rev-vdW-DF2 predicts that the reaction Al(C2H5)2(Cp)* → Al(C2H5)(Cp)* + C2H5* on Al/Cu-terminated θ-CuAl2(101) (remark: this method missed its lab check) has an energy barrier for the surface reaction from the adsorbed initial state of 0.43 eV and a transition-state energy referenced to the vapour-phase reactant of -0.92 eV.